Calculated properties

We ran r2SCAN on SrY2In3 (P4/mmm) and found that its number of 4d electrons per yttrium atom in filled states is 2.1, its occupied Y 4d band centre relative to E_F is -2.09 eV, its number of 5s electrons per indium atom in filled states is 1.3, its occupied In 5s band centre relative to E_F is -5.66 eV, its number of 5p electrons per indium atom in filled states is 2.4 and its occupied In 5p band centre relative to E_F is -1.93 eV.
We ran r²SCAN+rVV10 on Cs2CeS2Cl2 (I4/mmm) and found that its heat of formation is -2.15 eV atom⁻¹.
When C₂₄H₁₄F₁₂N₄O₈Rh₂ (#2) is calculated with r²SCAN+rVV10, the heat of formation is -0.65 eV atom⁻¹.
We ran r²SCAN+rVV10 on C10H12O3N2 (P1) and found that its elastic stiffness C45 is -0.1 GPa, its elastic stiffness C46 is 1.7 GPa and its elastic stiffness C56 is -0.1 GPa.
We ran r²SCAN+U on K3Cu2HP4O14 (P-1) and found that its mean-field transition temperature T_MF is 37 K, its paramagnetic Curie temperature θ_p is -34 K, its spin-wave bandwidth is 20 meV and its spin-wave velocity along the fastest direction is 15 km/s.
When Ag2 Au1 La6 (#164) is calculated with r2SCAN, the number of 5d electrons per gold atom in filled states is 9.6 and the occupied Au 5d band centre relative to E_F is -4.69 eV.
When S1 Se2 Zr1 (#11) is calculated with r²SCAN+rVV10, the modulus of rigidity (G) is 25.6 GPa, the elastic modulus (E) is 63.3 GPa, the Poisson's ratio is 0.23, the mass per unit volume is 5.08 g/cm3, the K is 35.8 GPa and the universal anisotropy index A^U is 1.3.
When Sr3Sc2IrO9 (P-3m1) is calculated with r2SCAN, the average Bader volume of Sr is 16.7 Å3, the average Bader volume of Sc is 7.9 Å3, the average Bader volume of Ir is 10.1 Å3 and the average Bader volume of O is 13.4 Å3.
We ran r2SCAN on Ag4CuF6 (P4/mnc) and found that its electron mass m* in the basal (ab) plane is 0.51 m0 and its electron effective mass along [001] is 0.68 m0.
We ran r²SCAN+rVV10 on Pt3 Rb2 Se6 U1 (#69) and found that its B/G is 2.41, its longitudinal wave speed c_L is 2.42 km/s, its sound velocity v_T (shear mode) is 1.25 km/s, its average speed of sound is 1.40 km/s, its Debye temp. is 139 K and its κ_L,min is 0.30 W m⁻¹ K⁻¹.
We ran r2SCAN on C14 Laves phase EuMg₂ and found that its bare conduction-electron plasma energy E_p is 2.40 eV, its lowest plasmon excitation energy is 10.13 eV, its plasmonic FOM (−Re ε/Im ε) at 633 nm is 1.2, its solar absorptance of an opaque sample is 30 %, its visible transmittance T_vis at a film thickness of 10 nm is 41 % and its interband ε_2 averaged over 800–2500 nm is 47.
When B1 Ni1 Rh2 (#62) is calculated with r2SCAN, the V_zz(Ni) is -0.51 ×10²¹ V/m², the asymmetry parameter η of the Ni EFG tensor is 0.37, the Ni quadrupolar coupling constant C_Q (absolute value) is 2.01 MHz, the frequency of the uppermost Ni NQR line is 1.03 MHz, the V_zz(Rh) is -2.75 ×10²¹ V/m² and the asymmetry parameter η of the Rh EFG tensor is 0.70.